Computed values

Compound, Space group, Case, Method, Remark, Result, expt.
Fe3Co2Pd(110) surface, P4/mmm, 7.7 Å film, EAM (force field), -, surface energy 1.7 J/m2, -
SrSc2O4, Fd-3m, "neutral Sc vacancy, 56-atom cell", DFT (PBEsol), "doubtful: the moment doesn't fit the electron count, so bands are partly filled on this k-mesh", theoretical widest gap near the Fermi level 3.791 eV; theoretical gap between filled and empty levels 0.000 eV, -
La5Pt2, C2/c, -, DFT (PBEsol), -, density of states within about 0.4 eV of the Fermi level 1.159 states/eV per atom, -
GaAl4P4As, Imm2, "(100) surface, 3.9 Å film", hybrid DFT (HSE06), -, theoretical band gap 2.9 eV, -
MgZn7O8, C2, "neutral Zn vacancy defect (Vac_Zn) (site 2 of 4), 32-atom cell, from the pure elements", DFT (r2SCAN), -, defect formation energy 6.2 eV, -
Li4ZnN2(11-20) surface, R-3m, 7.2 Å film, HSEsol, -, electron affinity 2.1 eV, -
Ca2Cu3ZnGe4, P-4m2, "neutral B interstitial (B_i), 30-atom cell, from the pure elements", hybrid DFT (HSE06), doubtful: it includes the strain energy of another functional's geometry, defect formation energy 2.6 eV, -
LaPdMnGe2, I-4m2, "(100) surface, 6.4 Å film", DFT (r2SCAN), doubtful: it includes the strain energy of another functional's geometry, surface energy 1.5 J/m2, -
HgZn2S3, Imm2, "(100) surface, 5.8 Å film", DFT (LDA), -, electron affinity 4.4 eV, -
LaIr2B2C, I4/mmm, "(100) surface, 9.6 Å film", v2-sregTM, -, density of states within about 0.2 eV of the Fermi level 0.415 states/eV per atom, -
Zn2SiO4, I-42d, "Ge substituting for Si, 1 in 4", DFT (r2SCAN), -, theoretical widest gap near the Fermi level 3.109 eV; theoretical gap between filled and empty levels 3.109 eV, "undoped Zn2SiO4 (willemite, R-3): band gap = 5.4 eV"
Ta2WC3, I4/mmm, "(001) surface, 13.2 Å film", MVS, -, density of states within about 0.2 eV of the Fermi level 0.372 states/eV per atom, -
U4Re7Si6, Im-3m, "neutral U vacancy defect (Vac_U), 34-atom cell, from the pure elements", r²SCAN+D3(BJ), -, defect formation energy 4.2 eV, -
InAu2Sb, Pm, "neutral In-on-Au antisite defect (In_Au) (next to 2 Au, 2 In and 4 Sb), 32-atom cell, from the pure elements", DFT (r2SCAN), -, defect formation energy 0.2 eV, -
Ta6Ru5Rh, -, "film with its surfaces parallel to the (100) planes, about 12 Å thick ({110} on the underlying tetragonal axes)", HSE03, -, theoretical band gap 0.0 eV, -
InAl3P2As2, P-4m2, "neutral As-on-Al antisite (next to 2 As and 2 P), 32-atom cell, from the pure elements", hybrid DFT (HSE06), doubtful: it includes the strain energy of another functional's geometry, defect formation energy 2.9 eV, -